First-principles data

compound & system & method & remark & result \\
\hline
monoclinic Ga₂O₃ & defect pair of Al replacing Ga and Ca replacing Ga, charge +1, spin 1, on the Ga site with 6 O at a mean 2.00 Å and the Ga site with 6 O at a mean 2.00 Å, about C1 symmetry, nucleus: Ca with 6 O at 2.12 to 2.31 Å, part of the defect, 2.31 Å from the atom with the most spin & PBEsol on HSE06 geometries & the isotropic part lacks core polarization & isotropic ⁴³Ca hyperfine coupling a 2.14 MHz; anisotropic ⁴³Ca hyperfine constant b (A∥ = a + 2b) -0.12 MHz \\
diamond-cubic Ge & As-vacancy complex, at the measured lattice, charge 0, spin 1/2, about Cs symmetry, nucleus: Ge with 3 Ge at 2.47 to 2.55 Å, 3.52 Å from the atom with the most spin, mean of 2 alike & HSE & probably depends on the cell's size; sensitive to the k-mesh; the isotropic part lacks core polarization & ⁷³Ge hyperfine principal value A_1 (ordered by increasing magnitude) -31.7 MHz; ⁷³Ge principal hyperfine coupling constant of intermediate magnitude -32.6 MHz; largest-magnitude principal value of the ⁷³Ge hyperfine tensor -37.9 MHz \\